First-principles data

* TaMo (Cmmm), +2.25% (100) biaxial strain, out-of-plane dimension fixed: EAM (force field) (remark: without LO-TO splitting) top optical phonon 203 cm⁻¹
* BeAl (P-6m2), at 8 GPa: DFT (LDA) volume 12 Å³ per atom